DFT results

Cd6SSe2Te3 in P3m1 by Stillinger-Weber (force field) → bulk elastic modulus 48 GPa
AuPS2 in Cm, +1.6% uniaxial strain along [001] by PET-OMAD-S+D3(BJ) (machine-learned potential) (remark: without LO-TO splitting) → highest-frequency Γ mode without LO–TO splitting 624 cm-1
Ga₂CO in I4̄2d by AFQMC → cohesive energy per atom 4.784 eV atom⁻¹
HgGa₂S₂Se₂ in C2, at p = 2 GPa by PBEsol (remark: doubtful) → ε∞ (isotropic average) 8.148, direction-averaged n(0) 2.854
Ba₂HgO₂Br₂ in C2/m, ε_[001] = +2.4%, uniaxial by r2SCAN → minimum optical phonon frequency ω_min at the Γ point (imaginary modes negative) 59.75 cm-1, ε∞ (isotropic average) 3.595, direction-averaged n(0) 1.896
MgHg₂ZnTe₄ in P4̄m2 by r²SCAN+rVV10+SOC → atomic volume 32.5 Å^3/atom
CsAgI₂ in P4/nmm by TASK → average electron effective mass 0.42 m_0
WAlS₄ in Cmmm by PBEsol (remark: without LO-TO splitting) → highest-frequency Γ mode without LO–TO splitting 436 cm-1
VMoPt₄ in Pmmm by r2SCAN → N(E) within ~0.2 eV of EF 0.618 states/eV per atom
SOF₂ in P1 by LDA → calculated band gap 4.14 eV
CoAuIn₃ in P3m1 by MACE-MPA-0 (machine-learned potential) → atomic volume 20.1 Å^3/atom
LaCu3B in Pm-3m by PET-OMAD-S (machine-learned potential) → Hill shear modulus 16.71 GPa, Young's modulus (Voigt–Reuss–Hill average) 47.67 GPa, second-order elastic constant C11 184.0 GPa, second-order elastic constant C12 69.23 GPa, second-order elastic constant C44 4.81 GPa, ν (Hill average) 0.426